Simulation summary

| Compound | Space group | System | Functional | Remark | Maximum zone-center phonon frequency (no LO-TO splitting) [cm-1] |
|---|---|---|---|---|---|
| ZnIn3PTe4 | P1 | - | DFT (PBEsol) | without LO-TO splitting | 319 |
| fluorite-type PtAl₂ | #225 | - | DFT-LDA | without LO-TO splitting | 302 |
| K₂TlVSe₄ | #121 | -2% uniaxial strain along [001] | hybrid DFT (HSE06) | without LO-TO splitting | 384 |
| Cu₂AgAu | #10 | - | SevenNet-0 (machine-learned potential) | without LO-TO splitting | 201 |